First-principles data

We ran TASK on r2SCAN geometries on MgZnO2 in space group Pmc2₁ doped to 2.6×10²¹ cm⁻³ with Ce on the Zn sublattice (12.5% of sites) (chemically ordered alloy, periodic neutral impurities, r2SCAN lattice of the undoped host, spin-orbit coupling neglected) (remark: not checked against measurements; its carriers are neither clearly free nor bound) and found that its change in energy with doping of the lowest level split from the top of the valence band, for minority spin is -0.489 eV, its spectral weight of the lowest VBM-derived level (minority spin) is 8 %, its shift of the second-lowest minority-spin VBM-derived level upon doping is -0.093 eV and its spectral weight of the second-lowest-energy component of the split valence band maximum in the minority-spin channel is 77 %.
We ran LAK on r2SCAN+rVV10 geometries on 2H-MoTe2 (P63/mmc) substitutionally doped with nitrogen to 2.6×10²⁰ cm⁻³ (1% of the tellurium sites) (bulk layered structure, periodically repeated neutral impurities, r2SCAN+rVV10 lattice of the pure host, spin-orbit coupling not included) (remark: not checked against measurements; the valence band edge is ill-defined) and found that its change in energy with doping of the lowest level split from the top of the valence band, for minority spin is -0.105 eV, its spectral weight of the lowest VBM-derived level (minority spin) is 56 %, its shift of the second-lowest minority-spin VBM-derived level upon doping is 0.329 eV and its spectral weight of the second-lowest-energy component of the split valence band maximum in the minority-spin channel is 34 %.
When 3C-SiC (F-43m) with Zn on 6.25% of the C sites (3.0×10²¹ cm⁻³) (periodic array of neutral dopants, at the undoped r2SCAN lattice, no spin-orbit coupling) is calculated with HSE06 on r2SCAN geometries (remark: not checked against measurements; the valence band edge is ill-defined), the change in energy with doping of the lowest level split from the top of the valence band, for majority spin is -0.553 eV, the spectral weight of the lowest majority-spin VBM-derived level is 64 %, the doping-induced energy shift of the second-lowest VBM sublevel, majority spin is 1.671 eV and the majority-spin spectral weight of the second-lowest level of the split valence band edge is 29 %.
We ran r2SCAN on r2SCAN+rVV10 geometries on As_Se-substituted γ-InSe (R3m) at an As fraction of 2% on the Se site, 3.4×10²⁰ cm⁻³ (bulk layered crystal, periodic neutral dopants, site beside 3 In (lower half of its layer, along z), undoped r2SCAN+rVV10 lattice, site symmetry 3m, no SOC) (remark: not checked against measurements; another form is close in energy, and other methods may prefer it) and found that its shift of the lowest VBM sublevel (doped − undoped) is -0.510 eV, its lowest-sublevel spectral weight of the split valence band edge E_v is 8 %, its doping-induced shift of the second-lowest sublevel of the split valence band edge is 0.094 eV and its spectral weight of the second-lowest sublevel of the split valence band edge is 91 %.